r²SCAN predicts that Tl2Zn3S4 (space group Ibam) has an atomic volume of 23.0 A^3/atom.